Compound	Space group	Case	Functional	Result	measured
Mn4FeAl5	P4/mmm, #123	(110)-oriented surface, 7.9 Å thick film	MACE-MPA-0 (machine-learned potential)	surface energy 1.82 J m-2	-
BaAl2Ti2O8	P-3, #147	-	HSE06 hybrid DFT	calculated minimum vertical band gap 6.681 eV	-
Fr2PtCl6	Fm-3m	-	r2SCAN+rVV10	calculated width of the largest electronic gap close to EF 2.303 eV; calculated E_gap (HOMO-LUMO) 2.303 eV	-
Ba3Zn2P4	C2/m, #12	(010)-oriented surface, 4.3 Å thick film	HSE03	calculated minimum vertical band gap 0.709 eV	-
Sr3Mg2	P4/mmm, #123	(101)-oriented surface, 12.3 Å thick film	HISS	calculated VBM–CBM gap 0.00 eV	-
YHOSe	P21/m	(010) surface, 5.9 Å film	HSE06 hybrid DFT	film thickness t from the outermost nuclear positions 5.289 angstrom; minimum distance between any two atoms 0.961 angstrom	-
Ta8Ir	I4/mmm, #139	neutral Ta vacancy (V_Ta) (14-fold site), 27-atom simulation cell	optPBE-vdW	density of states N(E) averaged over approximately EF ± 0.4 eV 0.996 states/eV per atom	-
CoNiCu2	R-3m, #166	(11-20)-oriented surface, 7.4 Å thick film	TM	density of states N(E) averaged over approximately EF ± 0.2 eV 0.754 states/eV per atom; degree of spin polarisation around EF -47.77 %; maximum spin magnetic moment on a single atom 1.894 μ_B	-
Zr3AgZn2	P4/mmm, #123	Hf-on-Zr substitution (Hf_Zr) (13-fold site), 1-in-12 replacement	DFT (PBEsol)	density of states N(E) averaged over approximately EF ± 0.4 eV 0.878 states/eV per atom	-
NiSi2	-	(311) surface slab, ≈15 Å thick, Si → Sn substitution at the outermost Si sites	HISS	density of states N(E) averaged over approximately EF ± 0.2 eV 0.137 states/eV per atom	-
SrPbTi2O6	C2/m	neutral O vacancy (site 6 of 6), 40-atom cell	HISS	calculated width of the largest electronic gap close to EF 2.203 eV; calculated E_gap (HOMO-LUMO) 1.981 eV	Pb0.5Sr0.5TiO3 (alloy): optical gap 3.55 eV (film)
Al6P3As2Sb	Cm	neutral Sb-on-Al antisite (site 2 of 6), 72-atom cell, from the pure elements	DFT (PBEsol)	formation energy E_f 2.44 eV	-